orthorhombic SnSb<sub>3</sub> (Pmm2, orthorhombic), neutral antimony vacancy (VSb) (next to 6 Sb), 32-atom cell, Sn-rich
functional: DFT (PBEsol)
remark: doubtful: it relaxed to a cell whose proportions differ from the given one's by over 8%
energy of formation: 1.08 eV